Simulation summary

compound, space group, system, functional, remark, result
Gd₂B, R3̄m, -, PET-OMat-S (machine-learned potential), -, lowest optical phonon at the zone centre (negative if imaginary) 84.89 cm⁻¹
RhBaSiO₆, P312, -, SevenNet-l3i5 (machine-learned potential), -, lowest optical phonon at the zone centre (negative if imaginary) 89.72 cm⁻¹
BaSiTeO₆, P6̄c2, -, r2SCAN, -, lowest optical phonon at the zone centre (negative if imaginary) 60.02 cm⁻¹; mean electronic relative permittivity 3.187; long-wavelength refractive index (mean over directions) 1.785; birefringence (extraordinary less ordinary index) -0.092
Zr₂SSeTe₂, P3m1, under biaxial strain of -2% in the (0001) plane, rVV10, -, lowest optical phonon at the zone centre (negative if imaginary) 23.69 cm⁻¹
Pd3Zn, I4/mmm, -, PBEsol, -, lowest optical phonon at the zone centre (negative if imaginary) 134.2 cm⁻¹
ZnPd₃Al₂, P4/mmm, -, r2SCAN, -, lowest optical phonon at the zone centre (negative if imaginary) 90.63 cm⁻¹
CdSiPBi, I212121, +1.2% uniaxial strain along [010], r2SCAN, -, lowest optical phonon at the zone centre (negative if imaginary) 37.81 cm⁻¹
MgZn3S2Se2, P3m1, on the lattice of CdZn3S2Se2, r2SCAN, -, lowest optical phonon at the zone centre (negative if imaginary) 46.44 cm⁻¹
GaRuZn, Pmmm, -, SevenNet-l3i5 (machine-learned potential), -, lowest optical phonon at the zone centre (negative if imaginary) 91.48 cm⁻¹
Al₄CuAg, P4/mcc, -, PBEsol, -, lowest optical phonon at the zone centre (negative if imaginary) 61.95 cm⁻¹; resistivity from phonons at 300 K (in the basal plane) 8.641 μΩ cm; resistivity from phonons at 300 K (along c) 6.691 μΩ cm; electron-phonon coupling constant λ 0.456; electrons' mean free path at 300 K 11.91 nm
FrRbAg2Te2, P-3m1, +1.12% shear strain between [11-20] and [1-100], PET-MAD-S 1.6 (machine-learned potential), -, lowest optical phonon at the zone centre (negative if imaginary) 32.33 cm⁻¹
Ta2V3Co, R-3m, -, PBEsol, -, lowest optical phonon at the zone centre (negative if imaginary) 137.8 cm⁻¹
Zn₂CuMg₃, P4/mmm, -, PET-MAD-S 1.6 (machine-learned potential), doubtful: it relaxed to a cell whose proportions differ from the given one's by over 8%, lowest optical phonon at the zone centre (negative if imaginary) 94.84 cm⁻¹
Mg₃CdS₃Se, Pmm2, -, WC, -, lowest optical phonon at the zone centre (negative if imaginary) 54.47 cm⁻¹
Al₄CuIr₂Mo, P4mm, -, PET-OMat-S (machine-learned potential), -, lowest optical phonon at the zone centre (negative if imaginary) 76.25 cm⁻¹
La3FeBi, R3m, +1% biaxial strain in the (0001) plane, HSE06, -, lowest optical phonon at the zone centre (negative if imaginary) -84.35 cm⁻¹
MnCoF6, R-3, -, HSE06, not the ground state, lowest optical phonon at the zone centre (negative if imaginary) 96.15 cm⁻¹
SnZn₂S₂Se, P3m1, -, PBEsol, -, lowest optical phonon at the zone centre (negative if imaginary) 14.76 cm⁻¹
Ga₃BN₃P, P3m1, -, PBEsol, -, lowest optical phonon at the zone centre (negative if imaginary) 97.79 cm⁻¹; mean lattice thermal conductivity at 300 K 129.7 W/(m K); lattice thermal conductivity across the c axis at 300 K 148.1 W/(m K); lattice thermal conductivity along the c axis at 300 K 92.89 W/(m K); mean lattice thermal conductivity at 300 K with a single isotope of each element 143.2 W/(m K)
Sr4ZnCdBi4, Cm, +2.4% biaxial strain in the (001) plane, r2SCAN, -, lowest optical phonon at the zone centre (negative if imaginary) 42.35 cm⁻¹
Al₃TaW₂, Cmmm, -, r2SCAN, -, lowest optical phonon at the zone centre (negative if imaginary) 96.93 cm⁻¹
In₂Si₂S₃O₃, P1, [001] axis strained uniaxially by -2%, PET-MAD-S 1.6 (machine-learned potential), -, lowest optical phonon at the zone centre (negative if imaginary) 61.23 cm⁻¹
Ni2SiO4, Fd-3m, -, r2SCAN, -, lowest optical phonon at the zone centre (negative if imaginary) 168.4 cm⁻¹
CdN₆, C2, -, PBEsol, -, lowest optical phonon at the zone centre (negative if imaginary) 50.62 cm⁻¹; mean electronic relative permittivity 3.470; long-wavelength refractive index (mean over directions) 1.863